Compound  Space group  System  Theory  Remark  Result
monoclinic PdYGe2  C2/m, No. 12  gold dopant on a palladium site (Au_Pd), 1 out of 8  vdW-DF3-opt1  doubtful: the cells may differ in a second way, such as a distortion that only some of them made, so their differences needn't come from the stated change  DOS near E_F (about ±0.4 eV) 0.345 states/eV per atom
tetragonal Rh3Mn2Mg  P4/mmm, No. 123  neutral rhodium monovacancy (V_Rh) (14-fold site), periodic cell with 24 atoms  DFT-r2SCAN  -  average outward displacement of the defect's nearest neighbors -0.005 Å; greatest distance moved by any host atom 0.013 Å
hexagonal FeNbB4  P6/mmm, No. 191  neutral niobium monovacancy (V_Nb), 24-atom supercell, referenced to the pure elements  DFT-PBEsol  -  formation energy E_f 3.81 eV
orthorhombic Ti2HfSiO8  Cmm2, No. 35  vanadium dopant on a titanium site (site 2 of 2), 1 out of 4  SCAN+rVV10  -  theoretical maximum bandgap in the neighbourhood of the Fermi energy 0.753 eV; theoretical occupied-unoccupied gap 0.753 eV
trigonal GaInSTe  P-3m1, No. 164  2D sheet, 1 monolayer  r2SCAN+D3(BJ)  -  ΔE_f -0.42 eV/atom
YScNi2Zn  Imm2  (010) surface, 10.4 Å film  SOGGA  -  DOS near E_F (about ±0.2 eV) 0.902 states/eV per atom
triclinic Bi2Ag2Ba  P-1, No. 2  -  DFT-r2SCAN  -  DOS near E_F (about ±0.4 eV) 0.317 states/eV per atom
CoKCl3  -  (10-10) slab, ≈12-Å-thick layer with the outermost K substituted by Na, indices in the ordered crystal's lattice basis  SOGGA  -  net magnetic moment μ 0.60 μB/atom
rhombohedral AuPd2RhMg4  R-3m, No. 166  (11-20) face, 8.9-Å-thick slab  DFT-HSE06  -  DOS near E_F (about ±0.2 eV) 0.333 states/eV per atom
tetragonal AgCo5Ti4  P4/mmm, No. 123  (110) face, 8.4-Å-thick slab  DFT-r2SCAN  -  surface formation energy 1.96 J/m2
monoclinic Na3Fr2I5  C2/m, No. 12  magnesium dopant on a sodium site (Mg_Na) (6-fold site), 1 out of 9  DFT-r2SCAN  -  length of lattice vector a 17.42 Å; b-axis length 5.057 Å; unit cell dimension c 12.46 Å; mean distance between the dopant and its 6 nearest neighbours 3.396 Å; per-atom volume change ΔV/V_0 0.584 %
TiMo3Te8  Cm  Cl substituting for Te (site 1 of 4), 1 in 16  PET-MAD-S 1.6 (machine-learned potential)  doubtful: it includes the strain energy of another functional's geometry  substitution energy -1.43 eV
orthorhombic germanium oxide  Ima2, No. 46  bismuth dopant on a germanium site (Bi_Ge), 1 out of 12  r2SCAN+rVV10  -  total spin moment m_s of the cell 1 μB; largest on-site spin moment 0.345 μB
NiAs-type cobalt monosulfide  -  (10-10) face, 14.3-Å-thick slab  DFT-r2SCAN  -  avg. NN distance r_NN 2.260 Å; geometric slab thickness excluding atomic radii 13.18 Å; shortest interatomic distance 2.182 Å
rhombohedral BiSrO3  R3, No. 146  neutral lithium interstitial (Li_i), periodic cell with 30 atoms  DFT-HSE06  -  theoretical occupied-unoccupied gap 1.271 eV; total spin moment m_s of the cell 1 μB; largest on-site spin moment 0.175 μB
rhombohedral Ni3Pd2Co3  R3m, No. 160  (11-20) face, 5.1-Å-thick slab  DFT-PBEsol  -  surface formation energy 2.29 J/m2
orthorhombic PtMg2Sr  Cmcm, No. 63  (001) face, 16.2-Å-thick slab  r2SCAN+SOC  -  theoretical band gap E_g 0.00 eV
trigonal Nb2TaN3  P-3m1, No. 164  bismuth dopant on a niobium site (Bi_Nb) (site 1 of 2), 1 out of 16  r2SCAN+SOC  -  DOS near E_F (about ±0.4 eV) 0.219 states/eV per atom
EuTaO4  C2/c  neutral Eu interstitial, 24-atom cell  DFT-HSE06  -  total spin moment m_s of the cell 33 μB; largest on-site spin moment 6.583 μB
Ge3GaSi32  Fmm2  -  DFT-r2SCAN  -  length of lattice vector a 9.416 Å; b-axis length 11.63 Å; unit cell dimension c 28.30 Å
Mg3Sc6O  R-3m  neutral Sc vacancy (site 2 of 2), 40-atom cell, from the pure elements  MACE-MPA-0 (machine-learned potential)  -  formation energy E_f 1.24 eV
trigonal Ta3HfC2As2  P3m1, No. 156  (11-20) face, 8.3-Å-thick slab  rev-vdW-DF2  doubtful: it includes the strain energy of another functional's geometry  surface formation energy 2.66 J/m2
rhombohedral NbZr2HfN4  R3m, No. 160  (11-20) face, 4.8-Å-thick slab  r2SCAN+SOC  -  DOS near E_F (about ±0.2 eV) 0.487 states/eV per atom
trigonal HgSnS2  P-3m1, No. 164  (11-20) face, 9.1-Å-thick slab  DFT (LDA)  -  theoretical E_g (direct) 0.597 eV
PdAuAl4  P4/mmm  -  MACE-MPA-0 (machine-learned potential)  without LO-TO splitting  maximum zone-center phonon frequency (no LO-TO splitting) 294 cm⁻¹
rhombohedral Pt3PdSe8  R-3, No. 148  -  SCAN  doubtful: it includes the strain energy of another functional's geometry  ΔE_f -0.23 eV/atom
tetragonal Zn2AuNi3  P4/mmm, No. 123  (101) face, 8.0-Å-thick slab  rMS-RPBEl  -  E_vac − E_F 4.17 eV
monoclinic Co2VNbGe2  Pm, No. 6  neutral niobium-on-vanadium antisite defect (Nb_V) (site 2 of 4), 48-atom supercell, referenced to the pure elements  DFT-HSE06  -  formation energy E_f -0.47 eV
trigonal potassium hexafluoroiridate(IV)  P-3m1, No. 164  neutral hydrogen interstitial (H_i), 27-atom supercell, referenced to the pure elements  r2SCAN+D3(BJ)  doubtful: it includes the strain energy of another functional's geometry  formation energy E_f -0.25 eV
monoclinic CrSrBaO4  P21/m, No. 11  (010) face, 11.5-Å-thick slab  r2SCAN+rVV10  -  largest on-site spin moment 1.561 μB
Mg8Ag2In  Imm2  -  DFT-PBEsol  -  softest optical mode frequency at q = 0 (negative if unstable) 28.21 cm⁻¹
orthorhombic Nb4BaO6  Cmmm, No. 65  carbon dopant on an oxygen site (C_O) (4-fold site), 1 out of 18  PBEsol+DMFT  -  largest screened d-shell local moment in the paramagnetic phase 0.152 μB; largest instantaneous d-shell magnetic moment 1.603 μB